Simulation summary

* beta-Ga₂O₃ in No. 12, Li-Zn pair (Li_Ga–Zn_Ga), charge 0, spin 1/2, on the Ga site with 4 O at a mean 1.84 Å and the Ga site with 4 O at a mean 1.84 Å, about C1 symmetry, nucleus: Ga with 6 O at 1.94 to 2.09 Å, 1.98 Å from the atom with the most spin: r²SCAN on HSE06 geometries nuclear quadrupole coupling constant (NQCC) of gallium-69 11.6 MHz, spin density integrated over the atom's Voronoi cell -0.005 electrons
* wurtzite GaN in No. 186, K replacing Ga (K_Ga), charge +1, spin 3/2, about Cs symmetry, nucleus: Ga with 4 N at 1.95 Å, 2.79 Å from the atom with the most spin: DD-PBE0 on HSE06 geometries (remark: a state with opposed spins is lower; the ground state is unsure) nuclear quadrupole coupling constant (NQCC) of gallium-69 -1.11 MHz, spin density integrated over the atom's Voronoi cell -0.003 electrons